{"compound": "Mg₃ZnO₄ (110)", "space_group": "P4̄3m, no. 215", "system": "MgZnO₂-terminated, with Mg₂O₂ beneath, from the bulk band edges", "method": "HSE06", "valence band maximum below the vacuum level [eV]": 7.1}
{"compound": "monoclinic zinc tungstate (110)", "system": "O-terminated, with O beneath", "method": "r2SCAN", "surface energy [J/m2]": 0.8}
{"compound": "HP3-silicon disulfide (110)", "system": "S-terminated, with Si beneath", "method": "r2SCAN", "surface energy [J/m2]": 0.7}
{"compound": "Mg₇Al₂₂O₄₀", "space_group": "Cm, no. 8", "method": "r2SCAN", "NN Al–O separation [Å]": 1.71, "NN Mg–O separation [Å]": 1.90}